Formula, Symmetry, System, Functional, Remark, Result
Sn–O bond-breaking reaction of the SnO₂ model cluster Sn(OH)₃-OSn(OH)₃ with HO₂⁻ (O–O bond retained) in water, -, "3 additional explicit water molecules, 1 M etchant, pathway in which the metal first binds the incoming group", ωB97M-V/C-PCM//B3LYP-D4, "this method missed its lab check; the change with temperature is unreliable; the metal has fewer neighbors than in many solids, so may react far more easily than its film; the metal may hold too few waters; ωB97M-V's barriers on metals are below measured ones; forms with a further bridge, which can be much lower, were left out", "log10 k (Eyring, per bond, k in s⁻¹, 80 °C, 1 M etchant) 6.7"
amorphous TiO₂ with 4.1 OH/nm², -, "reaction O-[C4H12NSi]* + MoCl5 → O-MoCl4* + [C4H12NSi]Cl* at a full inhibitor layer of bis(dimethylamino)dimethylsilane (bound by SiMe2(NMe2)2 + H* → SiC4H12N* + C2H7N; 2.0 per nm²), less one molecule per cell,, A = 1.46 nm² per cell", rev-vdW-DF2//r2SCAN+rVV10, not checked against measurements; an unconfirmed saddle; one patch of a glass that a learned potential made, energy of the transition state with respect to the separated reactants 0.33 eV; activation energy E_a referenced to the adsorbed state 1.60 eV
bare TiN(100), -, "C atom (bonded to H and 2 C, and to Ti of the surface; C-C 1.48 Å, C-surface Ti 2.26 Å) of intact adsorbed pyridine, coverage 0.86 per nm²", r2SCAN ΔSCF on r2SCAN+rVV10 geometries, not checked against measurements, "core-level C 1s binding-energy shift (relative to C bonded to H and 2 C in gaseous pyridine, 1.39 and 1.39 Å from its heavy neighbours, after adding the adsorbate-free surface's work function) -4.42 eV; initial-state part of the C 1s shift (relative to C bonded to H and 2 C in gaseous pyridine, 1.39 and 1.39 Å from its heavy neighbours, after adding the adsorbate-free surface's work function) -1.78 eV; final-state (screening) part of the C 1s shift (relative to C bonded to H and 2 C in gaseous pyridine, 1.39 and 1.39 Å from its heavy neighbours, after adding the adsorbate-free surface's work function) -2.64 eV"
abstraction SiH₃N(CH₃)₂(g) + H(g) → SiH₃N(CH₂)(CH₃)(g) + H₂(g), -, -, PW6B95-D3(BJ)//ωB97X-D3(BJ), the same calculation in ωB97M-V missed its lab check on activation energies, enthalpic barrier at 298 K from infinitely separated reactants along the doublet reaction path 4.0 kJ/mol
"CHNH₂* → NH₂* + CH* step on the Si-terminated IrSi(011) surface, indexed with b < a < c", -, -, rev-vdW-DF2, not checked against measurements, reaction energy with each species adsorbed separately 0.06 eV
gaseous Mg(NH2)2, -, name: diamidomagnesium, PBE0-D3(BJ)//ωB97X-D3(BJ), not checked against measurements, vertical IP 8.24 eV; IE_ad 8.23 eV; AEA 0.27 eV; negative-ion vertical detachment energy 0.82 eV
bare molybdenum(110), -, "reaction BuCHCH2 → C6H11* + H* (by C-H scission; BuCHCH2 = 1-hexene), 1.12 nm² slab cell, gas phase at 10 Pa", transition-state theory on optB88-vdW//r2SCAN+rVV10, r2SCAN+rVV10 missed its lab check on sticking probabilities, "E_a(from adsorbed state, 250 °C) in the Arrhenius rate law 0.42 eV; log10(k/s⁻¹) from the adsorbed state at 250 °C 9.1; lg(k_rev/s⁻¹), T = 250 °C 3.7; log10 γ (γ = reaction probability per collision) at 250 °C 0.0"
α-Al₂O₃, -, "O self-interstitial next to the O self-interstitial (Oᵢ–Oᵢ), charge +2, spin 1, about C1 symmetry, nucleus: O with 1 O at 1.38 Å and 2 Al at 1.84 to 1.85 Å, part of the defect, 2.07 Å from the atom with the most spin", r2SCAN on HSE06 geometries, in a test radical the isotropic part was over 25% off the all-electron value, a_iso(¹⁷O) -38.2 MHz; b(¹⁷O) in A∥ = a + 2b -20.9 MHz
MoP, P-6m2, "cleavage on the (0001) plane, WC-type structure, cut between atomic planes 1.59 Å apart, with P outermost on one side and Mo on the other", r2SCAN, -, cleavage stress σ at an opening of 0.15 Å (unrelaxed) 26.4 GPa; cleavage stress σ at an opening of 0.3 Å (unrelaxed) 41.7 GPa; cleavage stress σ at an opening of 0.45 Å (unrelaxed) 47.9 GPa; cleavage stress σ at an opening of 0.52 Å (unrelaxed) 48.3 GPa; cleavage stress σ at an opening of 0.6 Å (unrelaxed) 47.6 GPa; cleavage stress σ at an opening of 0.8 Å (unrelaxed) 40.1 GPa
cubic Y2O3, Ia-3, "N on O's site next to a vacancy of Y, in its lowest form at each charge", HSE06, not checked against measurements, "relaxation volume of the defect with charge +2, electron chemical potential at the VBM 4.0 Å^3; relaxation volume for q = +2, E_F at the CBM 13.2 Å^3; lowest (most negative or least positive) strain derivative of the formation energy among defect orientations, (001) biaxial tension, charge state +2, Fermi level at the valence band maximum -50 meV/%; maximum dE_f/dε over defect orientations for biaxial tensile strain in the (001) plane, q = +2, E_F at the VBM -22 meV/%; minimum ∂E_form/∂ε over orientations, uniaxial tension along [110] with lateral relaxation, charge state +2, Fermi level at E_v -45 meV/%; maximum strain derivative of the defect formation energy over orientations, uniaxial tension along [110], charge state +2, Fermi level at the VBM 28 meV/%"
iodine transfer from adsorbed SiIOCH(CH₂N(CH₃)₂)(CH₃) to the Si-terminated (111) face of NiSi₂ (forming SiOCH(CH₂N(CH₃)₂)(CH₃)* + I*), -, -, harmonic transition-state theory on optB88-vdW//rev-vdW-DF2, "the same calculation in rev-vdW-DF2 missed its lab check on barriers; close to its periodic image, so may depend on the cell's size", "log₁₀ of the forward rate constant k_f (s⁻¹) at 200 °C 12.1; log₁₀ of the forward rate constant k_f (s⁻¹) at 300 °C 12.2; log₁₀ of the forward rate constant k_f (s⁻¹) at 400 °C 12.3; 300 °C reverse rate constant per site at unit coverages, log10(k/s⁻¹) 10.8"
gas-phase electron-impact dissociative ionization GeH₂(NH₃) + e⁻ → H⁺ + GeH(NH₃) + 2e⁻, -, -, r2SCAN-D4//ωB97X-D3(BJ), not checked against measurements, thermochemical onset at 0 K 16.54 eV